Calculated properties

At the transition-state theory on optB88-vdW//r²SCAN+rVV10 level, HfCl4 adsorbed on a full inhibitor layer of butyltrihydroxysilane (bound by Si(nBu)(OH)3 → SiC4H11O3* + ½ H2; 5.1 per nm²) on bare Ru(0001) surface (1.57 nm² supercell, gas pressure 10 Pa) (remark: not checked against measurements; with estimated vibrations) shows a base-10 logarithm of the equilibrium fractional coverage of the intact adsorbate at 250 °C, without reactions of -8.7.
According to r²SCAN+rVV10, MoCl5 adsorbed on a full inhibitor layer of imidazole (bound by imidazole → C3H3N2* + ½ H2; 6.1 per nm²), less one molecule per cell, on bare W(110) surface (1.48 nm² surface unit cell) (remark: the adsorbed precursor is ionized, so this holds only at about one per cell; the inhibitors move aside, over an unknown barrier) has a shortest distance from the molecule's Cl to an inhibitor's H of 2.22 Å, a vertical distance of the precursor's Mo above the undisturbed layer's highest heavy atom of 1.7 Å and a Bader charge of the adsorbate of -1.54 e.
At the transition-state theory on optB88-vdW//r²SCAN+rVV10 (no better than guessing on published processes) level, the initial uptake of MoF6 with no inhibitor on Ru(0001), with a full layer of H in fcc hollows versus amorphous Si3N4 with 4.3 NH2 and 4.3 NH per nm² (gas-phase precursor at a pressure of 10 Pa) (remark: r2SCAN+rVV10 missed its lab check on sticking probabilities; first steps on ideal surfaces, not a film's selectivity; one patch of a glass that a learned potential made; the limits are for a further step that takes 1 s or no time; the slab has a lower form; this approach missed its lab check on selectivity; uptake on H-covered Ru may be too low) shows a lower bound of the common logarithm of the ratio of the uptake rate on H-covered Ru to that on Si3N4 at 250 °C of -24.5, a lower bound of the common logarithm of the ratio of the uptake rate on H-covered Ru to that on Si3N4 at 400 °C of -20.8, a lower bound of the common logarithm of the ratio of the uptake rate on H-covered Ru to that on Si3N4 at 550 °C of -19.6, an upper bound on log10[r(H/Ru)/r(Si3N4)] at 250 °C of -12.2, an upper bound on log10[r(H/Ru)/r(Si3N4)] at 400 °C of -8.5 and an upper bound on log10[r(H/Ru)/r(Si3N4)] at 550 °C of -6.2.
At the transition-state theory on rev-vdW-DF2//r²SCAN+rVV10 level, the reaction [C2H3O2]* + HfCp(OMe)3 → OMe* + [C2H3O2]Hf(C5H5)(OMe)2* (HfCp(OMe)3 = (cyclopentadienyl)trimethoxohafnium) at a full inhibitor layer of acetic acid (bound by AcOH → C2H3O2* + ½ H2; 6.7 per nm²), less one molecule per cell, on bare Cu(111) surface (1.48 nm² supercell, gas pressure 10 Pa) (remark: not checked against measurements; with estimated vibrations) shows a log10 k_fwd (k_fwd in s⁻¹, adsorbed reactant) at 250 °C of -2.3.
At the transition-state theory on optB88-vdW//r²SCAN+rVV10 level, bis(cyclopentadienyl)ruthenium adsorbed on amorphous MoO3 with 4.1 × 10¹⁴ OH/cm² (model of Mo native oxide) (1.46 nm² surface unit cell) (remark: not checked against measurements; a structure isn't fully relaxed; an electron probably moves on adsorption; its electronic state is in doubt; one patch of a glass that a learned potential made; the adsorbed molecule is an ion) shows an activation energy of non-dissociative desorption at 250 °C (Arrhenius) of 1.06 eV, a log10 of the molecular desorption rate constant in s⁻¹ at 150 °C of 3.1, a log10 of the molecular desorption rate constant in s⁻¹ at 250 °C of 5.6, a log10 of the molecular desorption rate constant in s⁻¹ at 350 °C of 7.2 and a log10 of the molecular desorption rate constant in s⁻¹ at 450 °C of 8.4.
According to RPBE//r²SCAN+rVV10, tetrakis(ethylmethylamido)hafnium adsorbed on TiN(111), with a full layer of O in the places of the next N, and H on one O in three (1.62 nm² cell) (remark: not checked against measurements) has a molecular adsorption energy (negative if bound) of 0.82 eV.
According to r²SCAN+rVV10, the reaction Si-H* + MoCl5 → Si-Cl* + MoHCl4 on Si(110):H with one Si–H bond per top-layer atom (1.25 nm² surface unit cell) has a newly formed Si-Cl bond length in the product of 2.09 Å.
According to r²SCAN+rVV10, the reaction N-H* + Hf(NMe2)4 → N-Hf(NMe2)3* + HNMe2 (Hf(NMe2)4 = tetrakis(dimethylamido)hafnium) at a full inhibitor layer of octylphosphonic acid (bound by OctPO3H2 + NH2* → PC8H18O3* + NH3; 4.3 per nm²) on a-Si3N4 with 4.3 NH2/nm² and 4.3 NH/nm² (1.16 nm² surface unit cell) (remark: not checked against measurements; from a constrained structure, not a true saddle; its edge-sharing tetrahedra may be unusually reactive; one patch of a glass that a learned potential made; other bonds change too; the slab has a lower form) has an ETS relative to the separated reactants of 11.70 eV, an activation energy Ea referenced to the adsorbed state of 12.32 eV and a TS energy on the inhibited surface relative to that on the uninhibited surface, each at its best site of 12.61 eV.
According to transition-state theory on r²SCAN+rVV10, the reaction MoO2Cl2 → MoO2Cl* + Cl* at a full inhibitor layer of aniline (bound by aniline → C6H6N* + H*; 1.7 per nm²), less one molecule per cell, on clean a-HfO2 surface (1.19 nm² supercell, gas pressure 10 Pa) (remark: not checked against measurements; an upper limit; one patch of a glass that a learned potential made; the reference layer relaxed to a lower form; with estimated vibrations) has a log10(net TOF / s⁻¹) at 250 °C, without competing reactions of 4.2, a log10(net TOF / s⁻¹) at 400 °C, without competing reactions of 4.2 and a log10(net TOF / s⁻¹) at 550 °C, without competing reactions of 3.8.
At the r²SCAN+rVV10 level, the reaction Hf(NMe2)4 → C8H23HfN4* + H* (by C-H scission; Hf(NMe2)4 = tetrakis(dimethylamido)hafnium) at a full inhibitor layer of bis(dimethylamino)dimethylsilane (bound by SiMe2(NMe2)2 + H* → SiC4H12N* + C2H7N; 1.9 per nm²) on disordered RuO2 on Ru(0001) with an OH density of 3.8 nm⁻² (ruthenium native-oxide model) (1.57 nm² surface unit cell) (remark: not checked against measurements; one patch of a glass that a learned potential made) shows an ETS relative to the separated reactants of -0.19 eV, an activation energy Ea referenced to the adsorbed state of 0.95 eV, a TS energy on the inhibited surface relative to that on the uninhibited surface, each at its best site of 2.12 eV and a reaction energy from the separated reactants to the adsorbed products of -2.27 eV.
At the ωB97M-V//r²SCAN+rVV10 level, the reaction O-H* + Ru(dmbd)(CO)3 → O-Ru(CO)3(dmbd·H)* (Ru(dmbd)(CO)3 = tricarbonyl(2,3-dimethylbutadiene)ruthenium) on hydroxylated (0001) surface of hexagonal La2O3 with 10.0 OH groups per nm² (1.20 nm² surface unit cell) (remark: not checked against measurements; other bonds change too; the slab has a lower form; the surface has many forms, and lower ones may exist) shows a reaction energy from the separated reactants to the adsorbed products of 0.70 eV.
At the rev-vdW-DF2//r²SCAN+rVV10 level, the reaction [C4H9S]* + Hf(NMe2)4 → NMe2* + [C4H9S]Hf(NMe2)3 (Hf(NMe2)4 = tetrakis(dimethylamido)hafnium) at a full inhibitor layer of butanethiol (bound by BuSH → C4H9S* + H*; 2.5 per nm²), less one molecule per cell, on bare TiC(100) slab (1.21 nm² surface unit cell) (remark: not checked against measurements) shows a reaction energy from the separated reactants to the adsorbed products of -0.63 eV.
According to rev-vdW-DF2//r²SCAN+rVV10, the reaction Hf(NMe2)4 → C8H23HfN4* + H* (by C-H scission, on the surface's metal atoms; Hf(NMe2)4 = tetrakis(dimethylamido)hafnium) on bare β-Mo2N(001) (1.44 nm² surface unit cell) (remark: not checked against measurements; its electronic state is in doubt; r2SCAN+rVV10's magnetism here may be an artefact; the slab has a lower form) has a reaction energy from the separated reactants to the adsorbed products of -3.72 eV.
According to r²SCAN+rVV10, the reaction N-H* + Hf(MeCp)2Me(OMe) → N-Hf(MeCp)2(OMe)* + CH4 (Hf(MeCp)2Me(OMe) = methoxo(methyl)bis(methylcyclopentadienyl)hafnium) on alpha-cristobalite SiO2(101) with 4.9 surface NH2 sites/nm² (1.63 nm² surface unit cell) (remark: this method missed its lab check on barriers; the slab has a lower form; the surface is metastable, as it has a lower form) has an activation energy Ea referenced to the adsorbed state of 1.34 eV and an ETS relative to the separated reactants of 0.38 eV.
At the transition-state theory on optB88-vdW//r²SCAN+rVV10 level, the reaction O-H* + MoO2Cl2 → O-MoO2Cl* + HCl at a full inhibitor layer of butylphosphonic acid (bound by BuPO3H2 + OH* → PC4H10O3* + H2O; 1.4 per nm²) on amorphous WO3 with 4.1 OH per nm² (a model of tungsten's native oxide) (1.46 nm² cell, gas at 10 Pa) (remark: not checked against measurements; an unconfirmed saddle; one patch of a glass that a learned potential made; with estimated vibrations) shows a log10(net TOF / s⁻¹) at 250 °C, without competing reactions of 2.2, a log10(net TOF / s⁻¹) at 400 °C, without competing reactions of 1.5 and a log10(net TOF / s⁻¹) at 550 °C, without competing reactions of 1.1.
According to transition-state theory on r²SCAN+rVV10, H2O adsorbed on a full inhibitor layer of pyridine (bound by pyridine → C5H4N* + H*; 3.8 per nm²) on bare C54-TiSi2(001) (1.57 nm² cell, gas at 10 Pa) (remark: this method missed its lab check on layers' densities and losses; the slab has a lower form) has a base-10 logarithm of the equilibrium fractional coverage of the intact adsorbate at 250 °C, without reactions of -8.3.